First-principles data

hybrid DFT (HSE06) gives PbB2SnO6 in R-3 an E_form of -2.02 eV per atom.